Crystal	Space group	Case	Method	Remark	E_form [eV]
ordered W₀.₅Mo₀.₅Ge₀.₅Si₁.₅	P4mm	neutral Si antisite on the Ge site, 24 atoms per supercell, pure elements as reference	LDA	-	-0.58
rutile SnO₂	P4₂/mnm	neutral vacant O site, Sn-rich case, periodic cell with 24 atoms	LDA	doubtful: it includes the strain energy of another functional's geometry	1.49
Ga₂AlP₂Sb	Imm2	neutral vacant P site (next to 4 Ga), -2.25% biaxial strain in the (001) plane ({001} in the parent tetragonal cell), 30-atom supercell, referenced to the pure elements	GGA-PBEsol	-	2.82
TaNbO5	Pm	neutral Ta interstitial, 28-atom cell, from the pure elements	r²SCAN	doubtful: it includes the strain energy of another functional's geometry	1.10
rock-salt LaSb	Fm-3m	neutral vacant Sb site, Sb-rich case, periodic cell with 32 atoms	MACE-MPA-0 (machine-learned potential)	-	2.66
ordered BiSbS₀.₅Te₂.₅	P1	neutral Sb antisite on the Te site (site 1 of 5), 30 atoms per supercell, pure elements as reference	PET-OMAD-S (machine-learned potential)	-	0.43
In2AsSb	P3m1	neutral As-on-Sb antisite, 36-atom cell, from the pure elements	LDA	doubtful: it includes the strain energy of another functional's geometry	-0.10
ordered SiTe₀.₅S₁.₅	C2	neutral vacant S site (site 1 of 2), 36 atoms per supercell, pure elements as reference	WC	doubtful: it includes the strain energy of another functional's geometry	2.22
In₃GaAl₂N₆	P3m1	neutral vacant N site (next to 4 Al), 36 atoms per supercell, pure elements as reference	r²SCAN	doubtful: it includes the strain energy of another functional's geometry	5.13
InAl3N3As	P3m1	neutral As vacancy, under +3% of biaxial strain in the (0001) plane (on the ordered crystal's own axes), 32-atom cell, from the pure elements	GGA-PBEsol	-	1.00
Ca₄PSbO	I4mm	neutral vacant Ca site (6-fold site), 35 atoms per supercell, pure elements as reference	MACE-MPA-0 (machine-learned potential)	-	2.38
SrCu4As2	R-3m	neutral Cu vacancy (next to 4 As and 6 Cu), 28-atom cell, from the pure elements	r²SCAN	-	-0.05